Calculated properties

orthorhombic AlB₃N₄ (space group Pmm2), 4.5 GPa / vdW-DF-C09 / theoretical smallest direct gap 2.556 eV
orthorhombic RuCoPdNi (space group Pmmm) / r²SCAN / density of states within about 0.2 eV of the Fermi level 0.446 states/eV per atom / mean Fermi velocity 5.077 10⁵ m/s / spin polarisation near the Fermi level -26.37 % / largest spin moment on one atom 2.254 μB
monoclinic SnGeSi₄N₈ (space group Pm), (001) plane strained biaxially by +3% / GGA-PBE / hole mass (harmonic mean over directions) 1.164 m_e / mean in-plane stress, positive in tension 9.293 GPa
orthorhombic SnPbO₃ (space group Amm2) / LDA / energy of formation -1.74 eV per atom